Calculated properties

At the GFN1-xTB (tight binding) level, Zr3S2Se4 (space group P-3m1) (-1% biaxial strain in the (0001) plane) (remark: doubtful: it relaxed to a cell whose proportions differ from the given one's by over 8%; without LO-TO splitting) shows a highest zone-center phonon of 277 cm⁻¹.
At the MACE-MPA-0 (machine-learned potential) level, Li<sub>2</sub>NaInCl<sub>6</sub> (space group No. 146) shows a formation energy of -1.64 eV per atom.
At the r2SCAN meta-GGA level, YAlF6 (space group Fm-3m) (+3% biaxial strain in the (001) plane) shows a volume of 16.6 Å³ per atom.
According to SevenNet-0 (machine-learned potential), ZnNi<sub>2</sub>Sb (space group No. 225) (in the MgNi<sub>2</sub>Sb lattice) has a lowest optical phonon at the zone centre (negative if imaginary) of 68.82 cm⁻¹.
At the HSE06 hybrid DFT level, In3AlPAs3 (space group Pmm2) (at 1 GPa) (remark: without LO-TO splitting) shows a highest zone-center phonon of 388 cm⁻¹.
According to r2SCAN meta-GGA, W<sub>2</sub>ZnO<sub>4</sub> (space group No. 227) (remark: without LO-TO splitting) has a highest zone-center phonon of 757 cm⁻¹.
According to PET-MAD-S 1.6 (machine-learned potential), ScHfZn<sub>4</sub> (space group No. 123) has a bulk modulus of 87 GPa.
At the DFT-LDA level, RePt<sub>2</sub> (space group No. 63) shows a density of states within about 0.2 eV of the Fermi level of 0.675 states/eV per atom.